Simulation summary

CoCp(CO)2 adsorbed on bare NiSi(010), in the setting Pnma, whose b is the shortest axis, molecularly adsorbed at 0.89 per nm²
functional: r2SCAN+rVV10
remark: partly dissociated, with a bond stretched by over 18%; the thin slab distorts; the surface is metastable, as it has a lower form; a bond of the surface opens
largest C-O bond length change upon adsorption: 0.027 Å